[r²SCAN] ordered Hf₀.₅Zr₀.₅O₂ (space group Pc), (Y_Hf + Hᵢ) complex, 0 charge state, polar o-phase, Hf and Zr ordered on alternate (001) planes (remark: such values missed their lab check, which had only other elements): defect-induced change in the 3d binding energy of one zirconium atom 2.7 Å from the center of the defect (initial-state model, relative to the perfect crystal) = 0.01 eV, defect-induced change in the 4f binding energy of one hafnium atom 3.0 Å from the center of the defect (initial-state model, relative to the perfect crystal) = 0.11 eV, defect-induced change in the 4f binding energy of one hafnium atom 4.1 Å from the center of the defect (initial-state model, relative to the perfect crystal) = -0.01 eV